IrAsTe (space group Pmn2<sub>1</sub>, orthorhombic), +2% equibiaxial strain in (100), other strain components zero by PBEsol (remark: without LO-TO splitting) -> top optical phonon 250 cm⁻¹
YNbO<sub>4</sub> (space group I4<sub>1</sub>/amd, tetragonal) by PET-MAD-S 1.6+D3(BJ) (machine-learned potential) -> elastic constant C44 34.99 GPa, Poisson's ratio (Hill average) 0.346, longitudinal speed of sound in a polycrystal 6.449 km/s, transverse speed of sound in a polycrystal 3.127 km/s, elastic Debye temperature 429.7 K
CdScAu<sub>2</sub>Si<sub>2</sub> (space group P-6m2, hexagonal) by PET-OMAD-S (machine-learned potential) -> shear modulus (Hill average) 44.50 GPa, Young's modulus (Hill average) 117.2 GPa, elastic constant C11 193.8 GPa, elastic constant C12 91.53 GPa, elastic constant C13 69.22 GPa, elastic constant C33 137.7 GPa
antiperovskite Sr<sub>3</sub>PbO (space group Pm-3m, cubic), +2% equibiaxial strain in (110), other strain components zero by r2SCAN -> mean distance to the nearest neighbour 2.824 Å, shortest distance from Pb to its first shell of neighbours 3.654 Å, longest distance from Pb to its first shell of neighbours 3.727 Å